| crystal | system | functional | remark | segregation energy from the tenth atomic layer to the second atomic layer (negative if favourable) [eV] | segregation energy from the tenth atomic layer to the fourth atomic layer (negative if favourable) [eV] | segregation energy from the tenth atomic layer to the sixth atomic layer (negative if favourable) [eV] | segregation energy from the tenth atomic layer to the eighth atomic layer (negative if favourable) [eV] |
|---|---|---|---|---|---|---|---|
| H-terminated InP(001)-(2×2) | neutral Ga atom on In's site, one hydrogen atom per dimer, 1.39 nm² surface cell | ωB97M-V//r2SCAN+rVV10 | r2SCAN+rVV10 missed its lab check | 0.06 | -0.20 | 0.00 | -0.06 |
| H-terminated InP(001)-(2×2) | neutral Mg atom on In's site, one hydrogen atom per dimer, 1.39 nm² surface cell | rev-vdW-DF2//r2SCAN+rVV10 | r2SCAN+rVV10 missed its lab check; a carrier lies partly on the slab's underside | -0.23 | -0.24 | -0.06 | -0.03 |